Calculated properties

Cu lattice-matched in-plane to an Ir(110) substrate (1 monolayer) was studied in r2SCAN+rVV10, where its Φ equals 4.80 eV, its min. distance, first deposited layer to substrate iridium atoms equals 2.54 angstrom, its net Bader charge per atom of the first layer equals 0.23 e, its top-layer spin magnetic moment per atom (Hirshfeld, absolute value) equals 0.00 μB and its top-layer ε_d relative to E_F equals -2.24 eV.

Within rev-vdW-DF2, an ordered monolayer of the phosphonic acid C10H6F17O3P (R-PO(OH)2 → RPO3* + H2, R = 1H,1H,2H,2H-perfluorodecyl) on pristine (111) facet of Cu (3.64 molecules per nm², 2 per cell) (remark: this kind of calculation missed its lab check) is found to have a monolayer height, measured from the uncoated surface's highest atom to the molecules' highest atom with H omitted of 15.3 angstrom.